Computed values

Crystal, Space group, Functional, Phonon cutoff energy [meV]
BaMg4In8 intermetallic, "I4/mmm, tetragonal", r2SCAN, 34